First-principles data

[SevenNet-0 (machine-learned potential)] LaAgSi2 [Cmcm]: wavenumber of the lowest-lying optical phonon at the Brillouin zone centre (negative if imaginary) = 65.67 cm⁻¹
[PBEsol] LaSi2TaO8 [I-4m2]: wavenumber of the lowest-lying optical phonon at the Brillouin zone centre (negative if imaginary) = 89.03 cm⁻¹, one-third of the trace of the high-frequency dielectric tensor = 4.284, directionally averaged long-wavelength refractive index = 2.070, birefringence n∥ − n⊥ relative to the optic axis = 0.078
[PBEsol] ordered In0.75Al0.25Sb0.5As0.5 [C2], external pressure of 1 GPa: wavenumber of the lowest-lying optical phonon at the Brillouin zone centre (negative if imaginary) = 43.42 cm⁻¹
[PET-OMat-S (machine-learned potential)] In2Ga3BP6 [Pmm2]: wavenumber of the lowest-lying optical phonon at the Brillouin zone centre (negative if imaginary) = 50.44 cm⁻¹, orientation-averaged phonon thermal conductivity at room temperature = 12.20 W/(m·K), κl,avg (300 K, no isotope scattering) = 12.44 W/(m·K)
[PBEsol] Hf4TaW3Si4 [I-42m], -1.5% (001) biaxial strain: wavenumber of the lowest-lying optical phonon at the Brillouin zone centre (negative if imaginary) = -34.85 cm⁻¹
[PBEsol] Lu10CuAu [I4/mmm], -1.2% uniaxial strain along [001]: wavenumber of the lowest-lying optical phonon at the Brillouin zone centre (negative if imaginary) = 45.53 cm⁻¹
[r2SCAN] Sc2Co3Pt [R-3m]: wavenumber of the lowest-lying optical phonon at the Brillouin zone centre (negative if imaginary) = 112.8 cm⁻¹
[PBEsol] ordered Si0.5Sn0.5 [Pmna] (remark: metallic, and in good metals electrons carry most of the heat; the lattice part leaves out scattering by electrons, so may be too high): wavenumber of the lowest-lying optical phonon at the Brillouin zone centre (negative if imaginary) = 28.38 cm⁻¹, orientation-averaged phonon thermal conductivity at room temperature = 10.84 W/(m·K), κl,avg (300 K, no isotope scattering) = 11.46 W/(m·K)